{"compound": "HfS₂Se₂Sn", "system": "2D sheet", "method": "HSE06", "calculated smallest direct gap [eV]": 1.042}
{"compound": "spinel MnO₄Rh₂", "system": "+1.2% biaxial strain parallel to (001)", "method": "PBEsol", "volume [Å3/atom]": 11}
{"compound": "α-cristobalite germanium oxide", "system": "+1% [110] uniaxial strain", "method": "WC", "energy difference ΔE with respect to the unstrained lattice [meV per atom]": 0.139, "uniaxial stress (+ tensile, − compressive) [GPa]": 0.334}
{"compound": "ScInO3", "space_group": "R3c", "system": "+0.75% biaxial strain in the (10-10) plane", "method": "PBE", "me* [m_0]": 0.39}